First-principles data

When CuBiF4 (R-3m) is calculated with DFT (PBE), the mean electron mass is 0.92 electron masses.
We ran PET-MAD-S 1.6 (machine-learned potential) on ordered PbS₀.₇₅Se₀.₂₅ (R3̄m, No. 166) (-0.8% [0001] uniaxial strain) and found that its volume is 27.4 Å³ per atom.